Calculated properties

Compound	Symmetry	Functional	Remark	Energy of formation [eV/atom]
ordered ReS1.5Se0.5	No. 160	optB88-vdW	doubtful: it includes the strain energy of another functional's geometry	-0.35
Sc4CN3	Pm-3m	PBE	doubtful: it includes the strain energy of another functional's geometry	-1.46
TaW4Ru3	P4/mmm	revTPSS	-	0.08
orthorhombic V$_2$MgO$_4$	Cmcm, No. 63	PBEsol	doubtful: it includes the strain energy of another functional's geometry	-2.41